Calculated properties

AuNb₃(110) slab in #123, 9.5 Å film / PBEsol (remark: doubtful) / D(E) averaged from about 0.2 eV below to about 0.2 eV above E_F 1.063 states/eV per atom